[DFT-r2SCAN] lithium indium diphosphate (#4): In quadrupolar coupling magnitude = 55.5 MHz, highest NQR transition frequency for In = 8.87 MHz
[DFT-r2SCAN] CeBeH5 (#44): unscreened Drude plasma frequency ħω_p = 1.20 eV, unscreened plasma energy (minimum over polarisation directions) = 1.08 eV, lowest volume plasmon energy Ep = 15.35 eV, solar absorptivity of the opaque material = 77 %, visible light transmittance of a 10 nm film = 70 %, energy width ΔE of the hyperbolic window = 0.00 eV
[r2SCAN+rVV10] Ag2AlSbTe4 (I-4): ab-plane effective electron mass = 0.87 m0, electron effective mass along c = 1.1 m0
[DFT-r2SCAN] Sr2Ni3ZnAs4 (#115): avg. Bader vol. (Sr) = 17.2 Å3, avg. Bader vol. (Ni) = 14.3 Å3, avg. Bader vol. (Zn) = 14.1 Å3, avg. Bader vol. (As) = 21.8 Å3
[r2SCAN+U] CaMn7O12 (#204): unscreened Drude plasma frequency ħω_p = 2.86 eV, lowest volume plasmon energy Ep = 9.94 eV, solar absorptivity of the opaque material = 71 %, visible light transmittance of a 10 nm film = 76 %, average imaginary part of the interband relative permittivity (800–2500 nm) = 6.6
[r2SCAN+rVV10] AgTe2S4 (#12): avg. Bader vol. (Ag) = 23.8 Å3, avg. Bader vol. (Te) = 22.5 Å3, avg. Bader vol. (S) = 28.0 Å3
[r2SCAN+rVV10] Sr2Sn2N (#11): unscreened Drude plasma frequency ħω_p = 2.07 eV, unscreened plasma energy (minimum over polarisation directions) = 0.75 eV, lowest volume plasmon energy Ep = 0.76 eV, photon-energy span of the clear window above the plasmon = 0.00 eV, solar absorptivity of the opaque material = 63 %, visible light transmittance of a 10 nm film = 37 %
[r2SCAN+rVV10] Cs2NaEuBr6 (#225): maximum sphere-projected spin moment = 6.23 Bohr magnetons